Calculations on the C-B pair (C$_{i}$–B$_{Si}$) in diamond cubic Si (ground-state configuration in each charge state) with HSE06 yield a (+1/0) charge transition level above the VBM at -1.5% hydrostatic volume change of 0.145 eV, a (+1/0) charge transition level above the VBM at +1.5% hydrostatic volume change of 0.113 eV, a thermodynamic transition level (+1/0) relative to the valence band maximum, uniaxial stress along [110] giving -1% strain, energetically preferred orientation of 0.024 eV and a thermodynamic transition level (+1/0) relative to the valence band maximum, uniaxial stress along [110] giving +1% strain, energetically preferred orientation of 0.106 eV. Calculations on a substitutional W dopant in cubic diamond (C) (ground-state configuration in each charge state) with HSE06 yield a (+1/0) charge transition level above the VBM at -1.5% hydrostatic volume change of 1.258 eV, a (+1/0) charge transition level above the VBM at +1.5% hydrostatic volume change of 1.242 eV, a defect level (+1/0) above E$_v$ with -2% biaxial strain in the (001) plane, in the energetically preferred orientation of 1.369 eV, a defect level (+1/0) above E$_v$ with +2% biaxial strain in the (001) plane, in the energetically preferred orientation of 1.107 eV, a thermodynamic transition level (+1/0) relative to the valence band maximum, uniaxial stress along [110] giving -1% strain, energetically preferred orientation of 1.294 eV and a thermodynamic transition level (+1/0) relative to the valence band maximum, uniaxial stress along [110] giving +1% strain, energetically preferred orientation of 1.210 eV. Calculations on interstitial Mo in wurtzite GaN [P63mc] (in its lowest form at each charge) with HSE06 (remark: not checked against measurements) yield a (+3/+2) charge transition level above the VBM at -1.5% hydrostatic volume change of 1.525 eV, a (+3/+2) charge transition level above the VBM at +1.5% hydrostatic volume change of 1.564 eV, a Fermi level above E$_V$ at which the stable charge state changes between +3 and +2, with -2% biaxial strain in the (001) plane of 1.420 eV, a Fermi level above E$_V$ at which the stable charge state changes between +3 and +2, with +2% biaxial strain in the (001) plane of 1.480 eV, a thermodynamic transition level (+3/+2) relative to the valence band maximum, uniaxial stress along [100] giving -1% strain, energetically preferred orientation of 1.473 eV and a thermodynamic transition level (+3/+2) relative to the valence band maximum, uniaxial stress along [100] giving +1% strain, energetically preferred orientation of 1.490 eV. With HSE06, we obtain for Ag replacing Mg in B1 MgO (ground-state configuration in each charge state) (remark: the supercell may bias an open shell's anisotropy; not checked against measurements) a (+1/0) charge transition level above the VBM at -1.5% hydrostatic volume change of 1.676 eV, a (+1/0) charge transition level above the VBM at +1.5% hydrostatic volume change of 1.615 eV, a defect level (+1/0) above E$_v$ with -2% biaxial strain in the (001) plane, in the energetically preferred orientation of 1.487 eV, a defect level (+1/0) above E$_v$ with +2% biaxial strain in the (001) plane, in the energetically preferred orientation of 1.453 eV, a thermodynamic transition level (+1/0) relative to the valence band maximum, uniaxial stress along [110] giving -1% strain, energetically preferred orientation of 1.588 eV and a thermodynamic transition level (+1/0) relative to the valence band maximum, uniaxial stress along [110] giving +1% strain, energetically preferred orientation of 1.564 eV. Calculations on F on O's site next to a vacancy of O in HfSiO4 [I41/amd] (in its lowest form at each charge) with HSE06 (remark: not checked against measurements) yield a (+3/+1) charge transition level above the VBM at -1.5% hydrostatic volume change of 3.176 eV, a (+3/+1) charge transition level above the VBM at +1.5% hydrostatic volume change of 3.351 eV, a Fermi level above E$_V$ at which the stable charge state changes between +3 and +1, with -2% biaxial strain in the (001) plane of 3.114 eV, a Fermi level above E$_V$ at which the stable charge state changes between +3 and +1, with +2% biaxial strain in the (001) plane of 3.389 eV, a thermodynamic transition level (+3/+1) relative to the valence band maximum, uniaxial stress along [100] giving -1% strain, energetically preferred orientation of 3.232 eV and a thermodynamic transition level (+3/+1) relative to the valence band maximum, uniaxial stress along [100] giving +1% strain, energetically preferred orientation of 3.304 eV. With HSE06, we obtain for Ca replacing Zr in baddeleyite (ZrO$_2$) (ground-state configuration in each charge state) (remark: a doubtful state; not checked against measurements) a (0/-2) charge transition level above the VBM at -1.5% hydrostatic volume change of 1.316 eV, a (0/-2) charge transition level above the VBM at +1.5% hydrostatic volume change of 1.261 eV, a Fermi level above E$_V$ at which the stable charge state changes between 0 and -2, with -2% biaxial strain in the (001) plane of 1.399 eV, a Fermi level above E$_V$ at which the stable charge state changes between 0 and -2, with +2% biaxial strain in the (001) plane of 1.226 eV, a (0/-2) charge transition level above the VBM at -1% strain under uniaxial stress along [100] of 1.324 eV and a (0/-2) charge transition level above the VBM at +1% strain under uniaxial stress along [100] of 1.248 eV. With HSE06, we obtain for Ir replacing Si in beta-Si$_3$N$_4$ (ground-state configuration in each charge state) (remark: the supercell may bias an open shell's anisotropy; not checked against measurements) a (+1/0) charge transition level above the VBM at -1.5% hydrostatic volume change of 1.616 eV, a (+1/0) charge transition level above the VBM at +1.5% hydrostatic volume change of 1.595 eV, a Fermi level above E$_V$ at which the stable charge state changes between +1 and 0, with -2% biaxial strain in the (001) plane of 1.709 eV, a Fermi level above E$_V$ at which the stable charge state changes between +1 and 0, with +2% biaxial strain in the (001) plane of 1.526 eV, a thermodynamic transition level (+1/0) relative to the valence band maximum, uniaxial stress along [100] giving -1% strain, energetically preferred orientation of 1.592 eV and a thermodynamic transition level (+1/0) relative to the valence band maximum, uniaxial stress along [100] giving +1% strain, energetically preferred orientation of 1.520 eV. Calculations on a vacancy of N in wurtzite AlN [P63mc] (in its lowest form at each charge) with HSE06 (remark: the spin is unsure; not checked against measurements) yield a (0/-1) charge transition level above the VBM at -1.5% hydrostatic volume change of 4.801 eV, a (0/-1) charge transition level above the VBM at +1.5% hydrostatic volume change of 4.738 eV, a Fermi level above E$_V$ at which the stable charge state changes between 0 and -1, with -2% biaxial strain in the (001) plane of 4.919 eV, a Fermi level above E$_V$ at which the stable charge state changes between 0 and -1, with +2% biaxial strain in the (001) plane of 4.551 eV, a thermodynamic transition level (0/-1) relative to the valence band maximum, uniaxial stress along [100] giving -1% strain, energetically preferred orientation of 4.788 eV and a thermodynamic transition level (0/-1) relative to the valence band maximum, uniaxial stress along [100] giving +1% strain, energetically preferred orientation of 4.722 eV. With HSE06, we obtain for Ti on Hf's site in HfO2 [Pca21] (in its lowest form at each charge) (remark: the supercell may bias an open shell's anisotropy; not checked against measurements) a (0/-1) charge transition level above the VBM at -1.5% hydrostatic volume change of 3.779 eV, a (0/-1) charge transition level above the VBM at +1.5% hydrostatic volume change of 3.674 eV, a Fermi level above E$_V$ at which the stable charge state changes between 0 and -1, with -2% biaxial strain in the (001) plane of 3.805 eV, a Fermi level above E$_V$ at which the stable charge state changes between 0 and -1, with +2% biaxial strain in the (001) plane of 3.724 eV, a (0/-1) charge transition level above the VBM at -1% strain under uniaxial stress along [100] of 3.697 eV and a (0/-1) charge transition level above the VBM at +1% strain under uniaxial stress along [100] of 3.741 eV. Calculations on B on C's site next to P on Si's site in 4H-SiC [P63mc] (in its lowest form at each charge) with HSE06 (remark: not checked against measurements) yield a (+1/0) charge transition level above the VBM at -1.5% hydrostatic volume change of 0.194 eV, a (+1/0) charge transition level above the VBM at +1.5% hydrostatic volume change of 0.188 eV, a Fermi level above E$_V$ at which the stable charge state changes between +1 and 0, with -2% biaxial strain in the (001) plane of 0.214 eV, a Fermi level above E$_V$ at which the stable charge state changes between +1 and 0, with +2% biaxial strain in the (001) plane of 0.025 eV, a thermodynamic transition level (+1/0) relative to the valence band maximum, uniaxial stress along [100] giving -1% strain, energetically preferred orientation of 0.202 eV and a thermodynamic transition level (+1/0) relative to the valence band maximum, uniaxial stress along [100] giving +1% strain, energetically preferred orientation of 0.185 eV. Calculations on the N-Li pair (N$_{O}$–Li$_{Ga}$) in beta-Ga$_2$O$_3$ (ground-state configuration in each charge state) with HSE06 (remark: the supercell may bias an open shell's anisotropy; not checked against measurements) yield a (+3/+2) charge transition level above the VBM at -1.5% hydrostatic volume change of 1.795 eV, a (+3/+2) charge transition level above the VBM at +1.5% hydrostatic volume change of 1.943 eV, a Fermi level above E$_V$ at which the stable charge state changes between +3 and +2, with -2% biaxial strain in the (001) plane of 1.819 eV, a Fermi level above E$_V$ at which the stable charge state changes between +3 and +2, with +2% biaxial strain in the (001) plane of 1.848 eV, a (+3/+2) charge transition level above the VBM at -1% strain under uniaxial stress along [100] of 1.879 eV and a (+3/+2) charge transition level above the VBM at +1% strain under uniaxial stress along [100] of 1.857 eV. With HSE06, we obtain for Co replacing Ga in InGaZnO$_4$ [P2/m] (no cation disorder, lowest-energy defect geometry at each charge) (remark: the supercell may bias an open shell's anisotropy; not checked against measurements) a (0/-1) charge transition level above the VBM at -1.5% hydrostatic volume change of 2.133 eV, a (0/-1) charge transition level above the VBM at +1.5% hydrostatic volume change of 2.074 eV, a Fermi level above E$_V$ at which the stable charge state changes between 0 and -1, with -2% biaxial strain in the (001) plane of 2.299 eV, a Fermi level above E$_V$ at which the stable charge state changes between 0 and -1, with +2% biaxial strain in the (001) plane of 1.923 eV, a (0/-1) charge transition level above the VBM at -1% strain under uniaxial stress along [100] of 2.126 eV and a (0/-1) charge transition level above the VBM at +1% strain under uniaxial stress along [100] of 2.084 eV. Calculations on the H-C pair (H$_{i}$–C$_{Si}$) in α-quartz SiO$_2$ [P3$_2$21] (ground-state configuration in each charge state) with HSE06 (remark: not checked against measurements) yield a (+1/-1) charge transition level above the VBM at -1.5% hydrostatic volume change of 4.932 eV, a (+1/-1) charge transition level above the VBM at +1.5% hydrostatic volume change of 4.882 eV, a Fermi level above E$_V$ at which the stable charge state changes between +1 and -1, with -2% biaxial strain in the (001) plane of 4.955 eV, a Fermi level above E$_V$ at which the stable charge state changes between +1 and -1, with +2% biaxial strain in the (001) plane of 4.836 eV, a thermodynamic transition level (+1/-1) relative to the valence band maximum, uniaxial stress along [100] giving -1% strain, energetically preferred orientation of 4.930 eV and a thermodynamic transition level (+1/-1) relative to the valence band maximum, uniaxial stress along [100] giving +1% strain, energetically preferred orientation of 4.887 eV. Calculations on B on N's site in BN [F-43m] (in its lowest form at each charge) with HSE06 (remark: the spin is unsure; not checked against measurements) yield a (0/-1) charge transition level above the VBM at -1.5% hydrostatic volume change of 2.564 eV, a (0/-1) charge transition level above the VBM at +1.5% hydrostatic volume change of 2.543 eV, a defect level (0/-1) above E$_v$ with -2% biaxial strain in the (001) plane, in the energetically preferred orientation of 2.544 eV, a defect level (0/-1) above E$_v$ with +2% biaxial strain in the (001) plane, in the energetically preferred orientation of 2.317 eV and a thermodynamic transition level (0/-1) relative to the valence band maximum, uniaxial stress along [110] giving +1% strain, energetically preferred orientation of 2.530 eV. With HSE06, we obtain for the H-H pair (H$_{i}$–H$_{i}$) in wurtzite BeO [P6$_3$mc] (ground-state configuration in each charge state) (remark: the pair may not be bound; not checked against measurements) a (+2/0) charge transition level above the VBM at -1.5% hydrostatic volume change of 3.947 eV, a (+2/0) charge transition level above the VBM at +1.5% hydrostatic volume change of 3.996 eV, a Fermi level above E$_V$ at which the stable charge state changes between +2 and 0, with -2% biaxial strain in the (001) plane of 3.942 eV, a Fermi level above E$_V$ at which the stable charge state changes between +2 and 0, with +2% biaxial strain in the (001) plane of 3.889 eV, a thermodynamic transition level (+2/0) relative to the valence band maximum, uniaxial stress along [100] giving -1% strain, energetically preferred orientation of 3.974 eV and a thermodynamic transition level (+2/0) relative to the valence band maximum, uniaxial stress along [100] giving +1% strain, energetically preferred orientation of 3.959 eV. Calculations on N on O's site next to a vacancy of La in hexagonal La2O3 [P-3m1] (in its lowest form at each charge) with HSE06 (remark: the supercell may bias an open shell's anisotropy; not checked against measurements) yield a (+2/+1) charge transition level above the VBM at -1.5% hydrostatic volume change of 2.342 eV, a (+2/+1) charge transition level above the VBM at +1.5% hydrostatic volume change of 2.448 eV, a Fermi level above E$_V$ at which the stable charge state changes between +2 and +1, with -2% biaxial strain in the (001) plane of 2.280 eV, a Fermi level above E$_V$ at which the stable charge state changes between +2 and +1, with +2% biaxial strain in the (001) plane of 2.400 eV, a thermodynamic transition level (+2/+1) relative to the valence band maximum, uniaxial stress along [100] giving -1% strain, energetically preferred orientation of 2.353 eV and a thermodynamic transition level (+2/+1) relative to the valence band maximum, uniaxial stress along [100] giving +1% strain, energetically preferred orientation of 2.379 eV. Calculations on Cu on Ga's site in zinc-blende GaAs [F-43m] (in its lowest form at each charge) with HSE06 yield a (-1/-2) charge transition level above the VBM at -1.5% hydrostatic volume change of 0.510 eV, a (-1/-2) charge transition level above the VBM at +1.5% hydrostatic volume change of 0.491 eV, a defect level (-1/-2) above E$_v$ with -2% biaxial strain in the (001) plane, in the energetically preferred orientation of 0.498 eV, a defect level (-1/-2) above E$_v$ with +2% biaxial strain in the (001) plane, in the energetically preferred orientation of 0.456 eV, a thermodynamic transition level (-1/-2) relative to the valence band maximum, uniaxial stress along [110] giving -1% strain, energetically preferred orientation of 0.491 eV and a thermodynamic transition level (-1/-2) relative to the valence band maximum, uniaxial stress along [110] giving +1% strain, energetically preferred orientation of 0.491 eV. With HSE06, we obtain for Hf replacing Al in α-Al$_2$O$_3$ [R$\bar{3}$c] (ground-state configuration in each charge state) (remark: the supercell may bias an open shell's anisotropy; not checked against measurements) a (0/-1) charge transition level above the VBM at -1.5% hydrostatic volume change of 7.589 eV, a (0/-1) charge transition level above the VBM at +1.5% hydrostatic volume change of 7.313 eV, a Fermi level above E$_V$ at which the stable charge state changes between 0 and -1, with -2% biaxial strain in the (001) plane of 7.709 eV, a Fermi level above E$_V$ at which the stable charge state changes between 0 and -1, with +2% biaxial strain in the (001) plane of 6.994 eV, a (0/-1) charge transition level above the VBM at -1% strain under uniaxial stress along [100] of 7.516 eV and a (0/-1) charge transition level above the VBM at +1% strain under uniaxial stress along [100] of 7.372 eV. Calculations on F on O's site next to N on O's site in bixbyite In2O3 [Ia-3] (in its lowest form at each charge) with HSE06 (remark: the supercell may bias an open shell's anisotropy; its two charges lie on unlike sites or axes; not checked against measurements) yield a (+1/0) charge transition level above the VBM at -1.5% hydrostatic volume change of 1.347 eV, a (+1/0) charge transition level above the VBM at +1.5% hydrostatic volume change of 1.365 eV and a thermodynamic transition level (+1/0) relative to the valence band maximum, uniaxial stress along [110] giving +1% strain, energetically preferred orientation of 1.383 eV. Calculations on Cu on Y's site in cubic Y2O3 [Ia-3] (in its lowest form at each charge) with HSE06 (remark: the supercell may bias an open shell's anisotropy; its two charges lie on unlike sites or axes; not checked against measurements) yield a (0/-1) charge transition level above the VBM at -1.5% hydrostatic volume change of 1.610 eV, a (0/-1) charge transition level above the VBM at +1.5% hydrostatic volume change of 1.340 eV, a defect level (0/-1) above E$_v$ with -2% biaxial strain in the (001) plane, in the energetically preferred orientation of 1.620 eV, a defect level (0/-1) above E$_v$ with +2% biaxial strain in the (001) plane, in the energetically preferred orientation of 1.215 eV, a thermodynamic transition level (0/-1) relative to the valence band maximum, uniaxial stress along [110] giving -1% strain, energetically preferred orientation of 1.480 eV and a thermodynamic transition level (0/-1) relative to the valence band maximum, uniaxial stress along [110] giving +1% strain, energetically preferred orientation of 1.403 eV.